Q: What does DFT (r2SCAN) give for AuAgSe4 in P21/m, no. 11?
A: The energy of the cheapest swap of two unlike atoms is 0.66 eV.

Task: estimate the r²SCAN+rVV10 result for SnIn2ZnP4 in I-42m, no. 121.
Answer: energy of the cheapest swap of two unlike atoms 0.17 eV

Q: What does DFT (r2SCAN) give for SmFe2Co2B in Cmm2?
A: The energy of the cheapest swap of two unlike atoms is -0.04 eV.

Task: estimate the r²SCAN+rVV10 result for tin ditelluride in P-3m1, no. 164.
Answer: energy of the cheapest swap of two unlike atoms 0.52 eV